Computed values

- IrNiMg (space group Imma), (103) surface: r2SCAN+rVV10 surface energy 2.20 J/m^2
- ordered Mg0.25Zn0.75Te (space group I-42m): r2SCAN+rVV10 calculated density 5.16 g/cm^3, E_hull (compound itself excluded from the hull) 14 meV per atom, cohesive energy per atom 2.75 eV per atom